Simulation summary

gaseous RuCpMe(CO)2⁺, doublet, cation of: dicarbonyl(cyclopentadienyl)(methyl)ruthenium; ωB97X-D3(BJ); Hirshfeld charge on the Ru atom: 0.44 e; Hirshfeld charge on the cyclopentadienyl ligand: 0.34 e; Hirshfeld charge on the methyl ligand: -0.02 e; Hirshfeld charge on each carbonyl ligand: 0.12 e; Hirshfeld spin population on the Ru atom: 0.64; Hirshfeld spin population on the cyclopentadienyl ligand: 0.17
gaseous RuO4⁺, doublet, cation of: ruthenium tetroxide; ωB97X-D3(BJ); Hirshfeld charge on the Ru atom: 1.20 e; least positive Hirshfeld charge on one O atom: -0.09 e; most positive Hirshfeld charge on one O atom: -0.01 e; Hirshfeld spin population on the Ru atom: -0.18; lowest Hirshfeld spin population on one O atom: -0.18; highest Hirshfeld spin population on one O atom: 0.78
gaseous RuFCl3, name: trichlorofluororuthenium; ωB97X-D3(BJ) (remark: a ground state's spin is unsure); Hirshfeld charge on the Ru atom: 0.61 e; Hirshfeld charge on the F atom: -0.22 e; Hirshfeld charge on each Cl atom: -0.13 e
gaseous RuO(OH)2⁻, doublet, anion of: dihydroxooxoruthenium; ωB97X-D3(BJ); Hirshfeld charge on the Ru atom: 0.21 e; Hirshfeld charge on the lone O on the central Ru: -0.48 e; Hirshfeld charge on each hydroxo ligand: -0.36 e; Hirshfeld spin population on the Ru atom: 0.73; Hirshfeld spin population on the lone O on the central Ru: 0.24; Hirshfeld spin population on each hydroxo ligand: 0.01
gaseous Ru(CO)(PH3)⁺, doublet, cation of: carbonyl(phosphine)ruthenium; ωB97X-D3(BJ); Hirshfeld charge on the Ru atom: 0.55 e; Hirshfeld charge on the carbonyl ligand: 0.04 e; Hirshfeld charge on the phosphine ligand: 0.41 e; Hirshfeld spin population on the Ru atom: 0.99; Hirshfeld spin population on the carbonyl ligand: 0.00; Hirshfeld spin population on the phosphine ligand: 0.01
gaseous RuF4, name: ruthenium tetrafluoride; ωB97X-D3(BJ); Hirshfeld charge on the Ru atom: 0.99 e; Hirshfeld charge on each F atom: -0.25 e; Hirshfeld spin population on the Ru atom: 3.10; Hirshfeld spin population on each F atom: 0.23
gaseous Ru(dmbd)(CO)⁻, doublet, anion of: carbonyl(2,3-dimethylbutadiene)ruthenium; ωB97X-D3(BJ); Hirshfeld charge on the Ru atom: 0.10 e; Hirshfeld charge on the 2,3-dimethylbutadiene ligand: -0.69 e; Hirshfeld charge on the carbonyl ligand: -0.42 e; Hirshfeld spin population on the Ru atom: 0.77; Hirshfeld spin population on the 2,3-dimethylbutadiene ligand: 0.10; Hirshfeld spin population on the carbonyl ligand: 0.13
gaseous Ru(allyl)I(CO)2⁻, doublet, anion of: (allyl)dicarbonyliodoruthenium; ωB97X-D3(BJ); Hirshfeld charge on the Ru atom: 0.20 e; Hirshfeld charge on the allyl ligand: -0.33 e; Hirshfeld charge on the I atom: -0.47 e; Hirshfeld charge on each carbonyl ligand: -0.20 e; Hirshfeld spin population on the Ru atom: 0.74; Hirshfeld spin population on the allyl ligand: 0.08
gaseous Ru(allyl)I(CO)⁻, doublet, anion of: (allyl)(carbonyl)iodoruthenium; ωB97X-D3(BJ); Hirshfeld charge on the Ru atom: 0.20 e; Hirshfeld charge on the allyl ligand: -0.41 e; Hirshfeld charge on the I atom: -0.50 e; Hirshfeld charge on the carbonyl ligand: -0.29 e; Hirshfeld spin population on the Ru atom: 0.99; Hirshfeld spin population on the allyl ligand: 0.03
gaseous RuHCl3, name: trichlorohydridoruthenium; ωB97X-D3(BJ) (remark: a ground state's spin is unsure); Hirshfeld charge on the Ru atom: 0.43 e; Hirshfeld charge on the H atom: -0.03 e; Hirshfeld charge on each Cl atom: -0.14 e
gaseous Ru(CO)(PF3)⁺, doublet, cation of: carbonyl(trifluorophosphine)ruthenium; ωB97X-D3(BJ); Hirshfeld charge on the Ru atom: 0.60 e; Hirshfeld charge on the carbonyl ligand: 0.10 e; Hirshfeld charge on the trifluorophosphine ligand: 0.31 e; Hirshfeld spin population on the Ru atom: 0.98; Hirshfeld spin population on the carbonyl ligand: 0.00; Hirshfeld spin population on the trifluorophosphine ligand: 0.01
gaseous RuO2Br2⁻, doublet, anion of: dibromodioxoruthenium; ωB97X-D3(BJ); Hirshfeld charge on the Ru atom: 0.51 e; Hirshfeld charge on each O atom: -0.42 e; Hirshfeld charge on each Br atom: -0.34 e; Hirshfeld spin population on the Ru atom: 0.46; lowest Hirshfeld spin population on one O atom: 0.28; highest Hirshfeld spin population on one O atom: 0.31
gaseous Ru(C2H4)(CO)4⁺, doublet, cation of: tetracarbonyl(ethylene)ruthenium; ωB97X-D3(BJ); Hirshfeld charge on the Ru atom: 0.33 e; Hirshfeld charge on the ethylene ligand: 0.21 e; least positive Hirshfeld charge on one carbonyl ligand: 0.10 e; most positive Hirshfeld charge on one carbonyl ligand: 0.13 e; Hirshfeld spin population on the Ru atom: 0.63; Hirshfeld spin population on the ethylene ligand: 0.11
gaseous RuCl⁻, quintet, anion of: ruthenium monochloride; ωB97X-D3(BJ); Hirshfeld charge on the Ru atom: -0.48 e; Hirshfeld charge on the Cl atom: -0.52 e; Hirshfeld spin population on the Ru atom: 3.83; Hirshfeld spin population on the Cl atom: 0.17
gaseous RuF2(CO)2⁺, quartet, cation of: dicarbonyldifluororuthenium; ωB97X-D3(BJ); Hirshfeld charge on the Ru atom: 0.84 e; Hirshfeld charge on each F atom: -0.20 e; Hirshfeld charge on each carbonyl ligand: 0.28 e; Hirshfeld spin population on the Ru atom: 2.44; Hirshfeld spin population on each F atom: 0.26; Hirshfeld spin population on each carbonyl ligand: 0.02
gaseous Ru(O2CH)⁺, triplet, cation of: (formato)ruthenium; ωB97X-D3(BJ); Hirshfeld charge on the Ru atom: 0.94 e; Hirshfeld charge on the formato ligand: 0.05 e; Hirshfeld spin population on the Ru atom: 1.93; Hirshfeld spin population on the formato ligand: 0.07
gaseous Ru(N2)⁺, quartet, cation of: (dinitrogen)ruthenium; ωB97X-D3(BJ); Hirshfeld charge on the Ru atom: 0.83 e; Hirshfeld charge on the dinitrogen ligand: 0.17 e; Hirshfeld spin population on the Ru atom: 2.96; Hirshfeld spin population on the dinitrogen ligand: 0.04
gaseous RuCp2⁺, doublet, cation of: bis(cyclopentadienyl)ruthenium; ωB97X-D3(BJ); Hirshfeld charge on the Ru atom: 0.50 e; Hirshfeld charge on each cyclopentadienyl ligand: 0.25 e; Hirshfeld spin population on the Ru atom: 0.92; Hirshfeld spin population on each cyclopentadienyl ligand: 0.04
gaseous Ru(allyl)I, name: (allyl)iodoruthenium; ωB97X-D3(BJ); Hirshfeld charge on the Ru atom: 0.39 e; Hirshfeld charge on the allyl ligand: -0.07 e; Hirshfeld charge on the I atom: -0.32 e; Hirshfeld spin population on the Ru atom: 1.93; Hirshfeld spin population on the allyl ligand: 0.01; Hirshfeld spin population on the I atom: 0.06
gaseous Ru(allyl)Br(CO)3⁺, doublet, cation of: (allyl)bromotricarbonylruthenium; ωB97X-D3(BJ); Hirshfeld charge on the Ru atom: 0.37 e; Hirshfeld charge on the allyl ligand: 0.25 e; Hirshfeld charge on the Br atom: -0.05 e; least positive Hirshfeld charge on one carbonyl ligand: 0.14 e; most positive Hirshfeld charge on one carbonyl ligand: 0.15 e; Hirshfeld spin population on the Ru atom: 0.48
gaseous Ru(acac)(CO)⁻, triplet, anion of: (acetylacetonato)(carbonyl)ruthenium; ωB97X-D3(BJ) (remark: a ground state's spin is unsure); Hirshfeld charge on the Ru atom: 0.01 e; Hirshfeld charge on the acetylacetonato ligand: -0.55 e; Hirshfeld charge on the carbonyl ligand: -0.46 e; Hirshfeld spin population on the Ru atom: 1.91; Hirshfeld spin population on the acetylacetonato ligand: 0.10; Hirshfeld spin population on the carbonyl ligand: -0.02
gaseous Ru(CO)4(NCMe), name: (acetonitrile)tetracarbonylruthenium; ωB97X-D3(BJ); Hirshfeld charge on the Ru atom: 0.17 e; least positive Hirshfeld charge on one carbonyl ligand: -0.10 e; most positive Hirshfeld charge on one carbonyl ligand: -0.05 e; Hirshfeld charge on the acetonitrile ligand: 0.19 e
gaseous Ru(CO)2(N2)⁻, doublet, anion of: dicarbonyl(dinitrogen)ruthenium; ωB97X-D3(BJ); Hirshfeld charge on the Ru atom: -0.12 e; Hirshfeld charge on each carbonyl ligand: -0.33 e; Hirshfeld charge on the dinitrogen ligand: -0.22 e; Hirshfeld spin population on the Ru atom: 0.48; lowest Hirshfeld spin population on one carbonyl ligand: 0.02; highest Hirshfeld spin population on one carbonyl ligand: 0.18
gaseous Ru(OMe)2⁺, doublet, cation of: dimethoxoruthenium; ωB97X-D3(BJ) (remark: a ground state's spin is unsure); Hirshfeld charge on the Ru atom: 0.71 e; Hirshfeld charge on each methoxo ligand: 0.14 e; Hirshfeld spin population on the Ru atom: 0.93; Hirshfeld spin population on each methoxo ligand: 0.04